Simulation summary

CeTe3 (cerium tritelluride), freestanding sheet, in-plane ε_xx = ε_yy = -2% by r2SCAN+rVV10 (remark: doubtful) -> total magnetic moment per atom 0.2 Bohr magnetons per atom
RuCoPtIr (P4mm), in the unit cell of RuCoPtNi by PBE (remark: doubtful) -> total magnetic moment per atom 0.3 Bohr magnetons per atom
NiWO4 (P2/c), spins alternating (001) planes by PBE -> total magnetic moment per atom 0.0 Bohr magnetons per atom
Cs2HfVBr6 (P-3m1) by RPBE -> total magnetic moment per atom 0.2 Bohr magnetons per atom
CoCu (P-6m2) by rSCAN -> total magnetic moment per atom 0.9 Bohr magnetons per atom
GdYCo4B4 (P4/mmm) by PBE+U -> total magnetic moment per atom 0.7 Bohr magnetons per atom
Co2Pt2GaGe (P-6m2) by PBE -> total magnetic moment per atom 0.4 Bohr magnetons per atom
CrSO4F (C2/c) by PBE+U -> total magnetic moment per atom 0.0 Bohr magnetons per atom
Ca2ZrFeO6 (Fm-3m), in the unit cell of Sr2ZrFeO6 by PBE -> total magnetic moment per atom 0.2 Bohr magnetons per atom
HfVSe4 (Pc) by PBE -> total magnetic moment per atom 0.2 Bohr magnetons per atom
CrNbCSi (R3m) by LAK -> total magnetic moment per atom 0.5 Bohr magnetons per atom
Li8VO6 (R-3), +1.5% biaxial strain in the (0001) plane by PBEsol -> total magnetic moment per atom 0.1 Bohr magnetons per atom